Calculated properties

WC gives a neutral N_i center in YScIn2N4 (space group Pmmm, orthorhombic) (32-atom cell, from the pure elements) (remark: doubtful: it includes the strain energy of another functional's geometry) an E_f of 2.08 eV.
rev-vdW-DF2 predicts that a neutral V_C center (site 3 of 3) in ordered Na0.5Li0.5C (space group C2, monoclinic) (24-atom cell, from the pure elements) (remark: doubtful: it includes the strain energy of another functional's geometry) has an E_f of 3.54 eV.
LDA predicts that a neutral As-on-Zr antisite in TiP-type ZrAs (space group P63/mmc) (32-atom cell, Zr-rich) (remark: doubtful: it includes the strain energy of another functional's geometry) has an E_f of 5.97 eV.
SevenNet-0 (machine-learned potential) predicts that a neutral Mg_Zn center (site 1 of 2) in ordered Mg0.625Zn0.375O (space group P-1, triclinic) (32-atom cell, from the pure elements) has an E_f of -2.78 eV.